Calculated properties

Crystal  Symmetry  System  Method  Remark  Result  experiment
Zr3S2Se2Te2  C2/m  -  r2SCAN+rVV10  doubtful  near-Fermi-level density of states (DOS, window half-width ≈ 0.2 eV) 0.078 states/eV per atom  -
Ir2PtNi  Pmmm, no. 47  -  DFT (PBEsol)  -  near-Fermi-level density of states (DOS, window half-width ≈ 0.2 eV) 1.283 states/eV per atom; mean Fermi velocity ⟨v_F⟩ 3.010 10⁵ m/s  -
ZrMoMn2Ru4  R-3m, no. 166  -0.75% biaxial strain in the (0001) plane  DFT-LDA  -  near-Fermi-level density of states (DOS, window half-width ≈ 0.2 eV) 0.780 states/eV per atom; spin polarisation in the vicinity of the Fermi level 49.93 %; largest single-site spin moment (m_max) 3.162 μ_B  -
Sn6CSi3  Cm, no. 8  -  DFT (PBEsol)  -  near-Fermi-level density of states (DOS, window half-width ≈ 0.2 eV) 0.204 states/eV per atom  -
In2NSb  P-4m2, no. 115  -  vdW-DF-C09  doubtful  near-Fermi-level density of states (DOS, window half-width ≈ 0.2 eV) 0.389 states/eV per atom; mean Fermi velocity ⟨v_F⟩ 5.346 10⁵ m/s  -
RePtS4  P2/m  -  r2SCAN meta-GGA  -  near-Fermi-level density of states (DOS, window half-width ≈ 0.2 eV) 0.497 states/eV per atom  -
InGa3N2As2  Pm, no. 6  at 12 GPa  DFT (PBE)  -  near-Fermi-level density of states (DOS, window half-width ≈ 0.2 eV) 0.109 states/eV per atom  -
InBBi2  R3m, no. 160  -  DFT-LDA  doubtful  near-Fermi-level density of states (DOS, window half-width ≈ 0.2 eV) 0.493 states/eV per atom  -
Sn3Ge5  Cm, no. 8  -  BLYP  -  near-Fermi-level density of states (DOS, window half-width ≈ 0.2 eV) 0.097 states/eV per atom  -
Rb2InCuCl6  Fm-3m, no. 225  -1.2% biaxial strain in the (001) plane  vdW-DF-C09  -  near-Fermi-level density of states (DOS, window half-width ≈ 0.2 eV) 0.095 states/eV per atom  -
WTiO4  Cmmm, no. 65  +3% uniaxial strain along [010], other dimensions held  DFT (PBE)  -  near-Fermi-level density of states (DOS, window half-width ≈ 0.2 eV) 0.635 states/eV per atom; E_strained − E_unstrained 12.13 meV/atom; σ (uniaxial, tension positive) 11.42 GPa  -
InB3N2As2  R3m, no. 160  -  DFT (PBE)  -  near-Fermi-level density of states (DOS, window half-width ≈ 0.2 eV) 0.085 states/eV per atom  -
WPtPd  Imm2, no. 44  -1.2% biaxial strain in the (001) plane  r2SCAN meta-GGA  -  near-Fermi-level density of states (DOS, window half-width ≈ 0.2 eV) 0.522 states/eV per atom; mean Fermi velocity ⟨v_F⟩ 5.391 10⁵ m/s  -
L10 NiFe  P4/mmm, no. 123  +1.5% uniaxial strain along [001], other dimensions held  DFT (PBE)  -  near-Fermi-level density of states (DOS, window half-width ≈ 0.2 eV) 0.640 states/eV per atom; mean Fermi velocity ⟨v_F⟩ 4.601 10⁵ m/s; spin polarisation in the vicinity of the Fermi level -48.54 %; largest single-site spin moment (m_max) 2.712 μ_B; E_strained − E_unstrained 1.948 meV/atom; σ (uniaxial, tension positive) 4.290 GPa  unstrained Fe0.5Ni0.5 (alloy, Fm-3m): ordered moment = 2.6 μB (for Fe, neutron diffraction and magnetometry)
PbCdTe2  R-3m, no. 166  -  DFT (PBE)  doubtful  near-Fermi-level density of states (DOS, window half-width ≈ 0.2 eV) 0.098 states/eV per atom  -
Pt2Si3C3Sn2  P3m1, no. 156  -  optB88-vdW  -  near-Fermi-level density of states (DOS, window half-width ≈ 0.2 eV) 0.289 states/eV per atom  -
HfTaNiSi2  I-4m2, no. 119  -  DFT (PBE)  -  near-Fermi-level density of states (DOS, window half-width ≈ 0.2 eV) 0.855 states/eV per atom  -
Pb3Ge5  P3m1  -  MS2  -  near-Fermi-level density of states (DOS, window half-width ≈ 0.2 eV) 0.148 states/eV per atom  -
SnZr2CGe2  I-4m2, no. 119  -3% biaxial strain in the (001) plane  DFT (PBEsol)  -  near-Fermi-level density of states (DOS, window half-width ≈ 0.2 eV) 0.477 states/eV per atom; mean in-plane stress (negative in compression) -1.674 GPa  -
PdPb2  I4/mcm  -  DFT (PBEsol)  -  near-Fermi-level density of states (DOS, window half-width ≈ 0.2 eV) 0.484 states/eV per atom  -
MoReS2Se2  P3m1, no. 156  -  r2SCAN meta-GGA  -  near-Fermi-level density of states (DOS, window half-width ≈ 0.2 eV) 0.479 states/eV per atom  -
ZrTe2  -  sheet, +6% biaxial strain in its plane  DFT-LDA  -  near-Fermi-level density of states (DOS, window half-width ≈ 0.2 eV) 0.192 states/eV per atom; E_strained − E_unstrained 42.46 meV/atom; average in-plane stress (tensile positive) 2.558 N/m  -
ScTaSe2Te2  P3m1, no. 156  +1% uniaxial strain along [11-20]  rev-vdW-DF2  doubtful: the k-mesh, or the interpolation on it, may be too coarse  near-Fermi-level density of states (DOS, window half-width ≈ 0.2 eV) 0.645 states/eV per atom  -
PdNiGe2  P21/m, no. 11  -  DFT-LDA  -  near-Fermi-level density of states (DOS, window half-width ≈ 0.2 eV) 0.331 states/eV per atom  -
FeCoB  Ima2, no. 46  -  DFT (PBEsol)  -  near-Fermi-level density of states (DOS, window half-width ≈ 0.2 eV) 0.725 states/eV per atom; spin polarisation in the vicinity of the Fermi level -23.94 %; largest single-site spin moment (m_max) 1.899 μ_B  -
MgCd  P3m1, no. 156  +3% biaxial strain in the (0001) plane  DFT (PBE)  doubtful: the k-mesh, or the interpolation on it, may be too coarse  near-Fermi-level density of states (DOS, window half-width ≈ 0.2 eV) 0.417 states/eV per atom  -
TaVSe5  I4mm, no. 107  -  DFT (PBE)  -  near-Fermi-level density of states (DOS, window half-width ≈ 0.2 eV) 0.703 states/eV per atom  -
PtPdSi  I-4m2, no. 119  on the lattice of PtNiSi  revPBE  -  near-Fermi-level density of states (DOS, window half-width ≈ 0.2 eV) 0.389 states/eV per atom; mean Fermi velocity ⟨v_F⟩ 7.038 10⁵ m/s  -
Ta2Ni  I4/mcm, no. 140  on the lattice of Zr2Ni  DFT (PBEsol)  -  near-Fermi-level density of states (DOS, window half-width ≈ 0.2 eV) 1.161 states/eV per atom  -
SrMnOsO4  I4mm, no. 107  -  r2SCAN meta-GGA  -  near-Fermi-level density of states (DOS, window half-width ≈ 0.2 eV) 0.358 states/eV per atom; spin polarisation in the vicinity of the Fermi level 12.47 %; largest single-site spin moment (m_max) 3.991 μ_B  -
Nb2CN  P-3m1, no. 164  +1% biaxial strain in the (0001) plane  LAK  -  near-Fermi-level density of states (DOS, window half-width ≈ 0.2 eV) 0.454 states/eV per atom; E_strained − E_unstrained 4.239 meV/atom; mean in-plane stress (negative in compression) 6.258 GPa  -
NbMo  Pm-3m, no. 221  on the lattice of WMo  DFT (PBE)  -  near-Fermi-level density of states (DOS, window half-width ≈ 0.2 eV) 0.551 states/eV per atom; mean Fermi velocity ⟨v_F⟩ 8.870 10⁵ m/s  -